DFT results

According to r2SCAN meta-GGA, the (001) surface of MoO3 in Pbcn (remark: may be polar) has a surface energy per unit area of 1.6 J/m2. At the r2SCAN meta-GGA level, hexagonal MgReC2 in P63/mmc shows a mass density of 9.34 g cm⁻³, an energy relative to the most stable decomposition products of 326 meV atom⁻¹, a crystal binding energy relative to isolated atoms of 5.83 eV per atom and a DOS(E_F) of 0.51 per eV per atom. At the Boltzmann equation in PET-MAD, on a structure that the potential relaxed and DFT didn't level, Cs2WO2F4 in Imm2 (temperature: 300) shows an avg. phonon linewidth/frequency (300 K, BTE, ML potential) of 26.30 %. At the SCAN level, orthorhombic W2RuB12 in Immm shows a mass density of 7.87 g cm⁻³ and a DOS(E_F) of 0.12 per eV per atom. At the strained cells' levels (r²SCAN, without spin-orbit coupling) level, WMoTe4 in Pmma (temperature: 600, bands: hse06, carriers: holes, doping: 19) shows a hole deformation potential of 1.0 eV. According to AMSET without the carriers' screening of phonons (r²SCAN's bands fitted to HSE06's, with spin-orbit coupling), rhombohedral Co4Ge3Sb6Te3 in R-3 (temperature: 300, bands: hse06, carriers: electrons, doping: 19) has an n-type carrier mobility at 300 K computed with AMSET of 90 cm²/Vs, a second-best-axis μ_n at 300 K computed with AMSET of 81 cm²/Vs, a polar optical phonon (POP) fraction of intrinsic electron scattering at 300 K of 90 %, a 1/τ_POP (electrons, pure crystal, 300 K) of 18.3 per ps, a μ_n from AMSET at 300 K and 10¹⁹ electrons/cm³ of 60 cm²/Vs and an AMSET n-type conductivity at 300 K for n = 10¹⁹ cm⁻³ of 96 S/cm. At the r²SCAN, with independent particles level, tetragonal Ir2Pt4InSn in P4/mmm shows an imaginary part of the film's refractive index at 193 nm of 1.73, an index of refraction of the film at 193 nm of 1.91 and a thickness needed to block 193 nm light to OD 3 of 62 nm. According to G0W0 from r²SCAN, rhombohedral TaNbO3F3 in R3m (start: r²SCAN) has a Fermi-level renormalisation factor Z from single-shot GW on r²SCAN of 0.56, a Fermi-level band narrowing in r2SCAN-based single-shot GW of 11 % and a G0W0 occupied bandwidth (r2SCAN starting point) of 0.44 eV.